Calculated properties

r2SCAN shifted to the HSE06 gap run on hexagonal Cs2TiGe3O9 in No. 176 finished: refractive index at 589 nm (across c) = 1.81, refractive index at 589 nm (along c) = 1.89
r2SCAN shifted to the HSE06 gap run on orthorhombic SrCuInS3 in No. 63 finished: refractive index at 589 nm (along a) = 2.80, refractive index at 589 nm (along b) = 2.77, refractive index at 589 nm (along c) = 2.87
r2SCAN+rVV10 shifted to the HSE06 gap run on CsPuBr2Cl6 in P-1 finished: refractive index at 589 nm (at 34° from b) = 1.93, refractive index at 589 nm (at 46° from a) = 2.04, refractive index at 589 nm (at 44° from a) = 2.34
r2SCAN+rVV10 shifted to the HSE06 gap run on C16H9ClO4 in P-1 finished: refractive index at 589 nm (at 51° from b) = 1.69, refractive index at 589 nm (at 25° from a) = 1.87, refractive index at 589 nm (at 34° from c) = 2.27
r2SCAN shifted to the HSE06 gap run on trigonal K2LiIrH6 in No. 164 finished: refractive index at 589 nm (across c) = 1.76, refractive index at 589 nm (along c) = 1.82
r2SCAN shifted to the HSE06 gap run on triclinic KZnB3O6 in No. 2 finished: refractive index at 589 nm (at 53° from a) = 1.51, refractive index at 589 nm (at 28° from b) = 1.59, refractive index at 589 nm (at 30° from c) = 1.61
r2SCAN+rVV10 shifted to the HSE06 gap run on tetragonal Al2TeSe4 in No. 87 finished: refractive index at 589 nm (across c) = 3.55, refractive index at 589 nm (along c) = 2.51
r2SCAN+rVV10 shifted to the HSE06 gap run on orthorhombic C7H8IN in No. 19 finished: refractive index at 589 nm (along a) = 1.84, refractive index at 589 nm (along b) = 1.87, refractive index at 589 nm (along c) = 1.97